formula; symmetry; case; theory; calculated widest gap near the Fermi level [eV]; calculated gap between filled and empty levels [eV]
BeZn3Te4; I-42m; P substituting for Te, 1 in 16; vdW-DF2; 1.635; 0.000
monoclinic Mo3WSe6Te2; Pm; S substitutional on Te (next to 2 Mo and 1 W), site fraction 1/4; DFT-HSE06; 1.262; 1.262